First-principles data

GFN1-xTB (tight binding) gives In3PAs2 (I-4m2) an energy per atom referenced to the C2221 atomic arrangement of 2.958 meV/atom.